{"compound": "Sc4Al3N7", "space_group": "No. 166", "method": "DFT (r2SCAN)", "mean electron effective mass [m_e]": 0.39}
{"compound": "In2GaAlP4", "space_group": "No. 115", "system": "biaxial ε∥ = -0.5%, (001) plane", "method": "DFT-LDA", "mean electron effective mass [m_e]": 0.11}
{"compound": "Mg2STe", "space_group": "R3m", "method": "DFT (PBE)", "mean electron effective mass [m_e]": 0.23}
{"compound": "Cs2CdSnBr5Cl", "space_group": "Amm2", "system": "on the lattice of Cs2PbSnBr5Cl", "method": "DFT (PBEsol)", "mean electron effective mass [m_e]": 0.30}